First-principles data

interstitial H at the asymmetric 52.2° grain boundary (3 -4 0)/(2 -11 10) (Σ75) in bcc Mo, site ranked 66 of 210 from the most stable by a learned potential, 0.67 solute atoms per nm² by RPBE (remark: not checked against measurements) -> E_seg relative to the most stable site in bulk Mo (negative if bound) -0.41 eV